Computed values

Within GGA-PBEsol, IrNbTaTi (space group F-43m) (remark: without LO-TO splitting) is found to have a highest phonon wavenumber at q = 0 (without LO–TO splitting) of 261 1/cm.
Within LDA, zinc-blende MgSe (+3% biaxial strain in (001), no Poisson relaxation) (remark: without LO-TO splitting) is found to have a highest phonon wavenumber at q = 0 (without LO–TO splitting) of 256 1/cm.
Nb2TiBaO8 (space group C2/m) was studied in GGA-PBEsol (remark: without LO-TO splitting), where its highest phonon wavenumber at q = 0 (without LO–TO splitting) equals 906 1/cm.
Kr (space group P63/mmc) (pressure: 1 GPa) was studied in HSE06+D3 (remark: without LO-TO splitting), where its highest phonon wavenumber at q = 0 (without LO–TO splitting) equals 67 1/cm.
Within HSE, ZnPd5Hf (space group P4/mmm) (remark: without LO-TO splitting) is found to have a highest phonon wavenumber at q = 0 (without LO–TO splitting) of 237 1/cm.
Within GGA-PBEsol, CuIr2Ta (space group I4/mmm) (-0.8% biaxial strain parallel to (001)) (remark: without LO-TO splitting) is found to have a highest phonon wavenumber at q = 0 (without LO–TO splitting) of 205 1/cm.
In3Zr5 (space group Cmmm) was studied in HSE (remark: without LO-TO splitting), where its highest phonon wavenumber at q = 0 (without LO–TO splitting) equals 202 1/cm.
Within HSE, MnCsSe2 (space group I-4m2) (remark: without LO-TO splitting) is found to have a highest phonon wavenumber at q = 0 (without LO–TO splitting) of 235 1/cm.
AgNaS (space group Cmme) was studied in GGA-PBEsol (remark: without LO-TO splitting), where its highest phonon wavenumber at q = 0 (without LO–TO splitting) equals 335 1/cm.
ordered ZnSn0.5Ge0.5N2 (space group I-4) was studied in HSE (remark: without LO-TO splitting), where its highest phonon wavenumber at q = 0 (without LO–TO splitting) equals 742 1/cm.
Pd3NiIr4Si4 (space group I-42m) was studied in GGA-PBEsol (remark: without LO-TO splitting), where its highest phonon wavenumber at q = 0 (without LO–TO splitting) equals 468 1/cm.
Within r²SCAN+D3(BJ), ZrSn2S3Se3 (space group P3m1) (remark: without LO-TO splitting) is found to have a highest phonon wavenumber at q = 0 (without LO–TO splitting) of 333 1/cm.
Within Stillinger-Weber (force field), ordered Hg0.75Zn0.25S0.25Te0.75 (space group R3m) (+2.4% biaxial strain in (11-20), no Poisson relaxation) (remark: without LO-TO splitting) is found to have a highest phonon wavenumber at q = 0 (without LO–TO splitting) of 365 1/cm.
Hg3La2Sr (space group P4/mmm) (strained +4.5% in shear between [100] and [001]) was studied in HSE (remark: without LO-TO splitting), where its highest phonon wavenumber at q = 0 (without LO–TO splitting) equals 106 1/cm.
Within r²SCAN, AlPdTe4 (space group C2/m) (-2.4% biaxial strain parallel to (001)) (remark: without LO-TO splitting) is found to have a highest phonon wavenumber at q = 0 (without LO–TO splitting) of 285 1/cm.
CrHfC (space group P3m1) was studied in MACE-MPA-0 (machine-learned potential) (remark: without LO-TO splitting), where its highest phonon wavenumber at q = 0 (without LO–TO splitting) equals 473 1/cm.